Calculations on near-surface diffusion of atomic N into the Ru(0001) slab (5.2 at./nm² of adsorbed N (3 per simulation cell), surface-to-subsurface migration of the weakest-bound atom between its most stable sites, final depth up to 2.15 Å, others as surface spectators) with r²SCAN+rVV10 + harmonic transition-state theory on rescaled rev-vdW-DF2 geometries and vibrations (remark: not checked against measurements) yield a log10 of the rate constant in s⁻¹ (200 °C) of -17.3, a log10 of the rate constant in s⁻¹ (300 °C) of -12.0 and a log10 of the rate constant in s⁻¹ (400 °C) of -8.3. Calculations on a C atom (bonded to 3 C and Ir) of gaseous (1,3-cyclohexadiene)(methylcyclopentadienyl)iridium (Ir(MeCp)(chd)) (free molecule) with r²SCAN ΔSCF on r²SCAN+rVV10 geometries (remark: its lab check passed, but lacked some of these elements) yield a core-level C 1s binding energy (from the vacuum level, calibrated to one measured line) of 290.40 eV, a core-level C 1s binding-energy shift (relative to C bonded to 4 H in gaseous CH4) of -0.44 eV, an initial-state part of the C 1s shift (relative to C bonded to 4 H in gaseous CH4) of 1.37 eV and a final-state (screening) part of the C 1s shift (relative to C bonded to 4 H in gaseous CH4) of -1.81 eV. Calculations on an Ir_Ti center in TiSi₂ (titanium disilicide) (Fddd, No. 70) (cell axes in order of increasing length a, b, c) with LAK + defect scattering theory (remark: not checked against measurements) yield a residual resistivity in the dilute limit (averaged over directions) of 29.9 μΩ cm per at.%. With r²SCAN+rVV10, we obtain for one Zn atom on free-standing graphene with a divacancy whose 4 rim atoms are alternately substituted by N and O (remark: not checked against measurements; leaving the opening costs more) a barrier to pass through the sheet from its deepest site of 0.52 eV. Calculations on the reaction Si-O + HF → Si-F + H-O of one molecule with one Si-O bond in Si₂N₂O with an amorphous structure (attack on Si bonded to 1 O and 3 N, cleaving one typical 1.64 Å bond to O that bridges 2 Si at 122°) with r²SCAN+rVV10 (remark: this method missed its lab check on reaction energies; a learned potential made the glass; other bonds change too; the attacked bond doesn't fully break) yield a reaction energy (from the free gas and the empty glass, negative if favourable) of 1.11 eV. With rev-vdW-DF2, we obtain for Ni(CH₂CHCH₂)* → Ni* + CH₂CHCH₂* on the Ni/Si-terminated NiSi(111) surface (remark: this method missed its lab check; the saddle has no imaginary mode on a rigid slab) an activation barrier from the adsorbed reactant of 0.90 eV. Calculations on Al₀.₈₃Sc₀.₁₇N:Gd (12.5 cat%), layered hexagonal structure with the layers fixed flat (0 GPa, Al₃₄Sc₈Gd₆N₄₈ quasirandom supercell, single configuration) with r²SCAN+rVV10 (remark: not checked against measurements) yield a lattice constant a of 3.453 Å and a lattice constant c of 4.383 Å. With B2GP-PLYP-D3(BJ)//ωB97X-D3(BJ), we obtain for gaseous SiPhF3 (name: trifluoro(phenyl)silane) (remark: not checked against measurements; the ion is at best metastable) an anion vertical detachment energy of 0.14 eV. With scalar-relativistic r²SCAN, we obtain for the In–Ta pair (neutral atoms, isolated) (spin-polarized (unrestricted), lowest state found) a net number of unpaired spins (1 Å apart) of 4, a net number of unpaired spins (1.1 Å apart) of 4, a net number of unpaired spins (1.2 Å apart) of 4, a net number of unpaired spins (1.3 Å apart) of 4, a net number of unpaired spins (1.4 Å apart) of 4 and a net number of unpaired spins (1.5 Å apart) of 4. Calculations on Pca2₁ ZrO₂ with 3.12% Ca on cation sites, compensated by vacancies on 1.56% of O sites (-1% biaxially strained (001) film, disorder represented by a single Zr₃₁CaO₆₃ SQS, concerted polarization flip along the tetragonal pathway) with DFT-PBEsol (remark: the same calculation in r2SCAN+rVV10 missed its lab check; real films switch at far lower fields) yield an intrinsic coercive field from the path's steepest slope (forward) of 7.7 MV/cm and an intrinsic coercive field from the path's steepest slope (backward) of 5.7 MV/cm. Calculations on the Br–Tl pair (neutral atoms, isolated) (lowest potential curve found, separated-atom asymptote set to zero) with scalar-relativistic Hartree-Fock (remark: not checked against measurements) yield an interaction energy (0.8 Å apart) of 643.8 eV, an interaction energy (0.9 Å apart) of 397.5 eV and an interaction energy (1 Å apart) of 248.7 eV. Calculations on IrTe₂ (iridium ditelluride) (C2/m, No. 12) (r²SCAN geometry, b < c < a setting) with PBEsol + Boltzmann transport with a constant mean free path (remark: the same calculation in r2SCAN missed its lab check; so anisotropic that a polycrystal's value can lie far from the mean) yield an ordinary weak-field Hall coefficient at 295 K (negative if electron-like) (averaged over directions) of -3.75 ×10⁻¹⁰ m³/C.